Simulation summary

| crystal | symmetry | functional | result |
|---|---|---|---|
| FeV2O6 | C2/c | PBEsol+DMFT at 600 K, paramagnetic | largest instantaneous local moment along one axis by DMFT 3.83 μB; paramagnet's largest lasting local moment along one axis by DMFT 3.79 μB; gap of the paramagnet by DMFT 0.89 eV |
| Magnéli phase tetravanadium heptoxide | - | r2SCAN+U | largest atomic moment 1.43 μB; magnetisation 0.63 T; lead of parallel spins over the best other order 7 meV per magnetic atom |